Computed values

[DFT (PBEsol)] Ga5N2As2Sb [R3m]: bulk modulus B = 80 GPa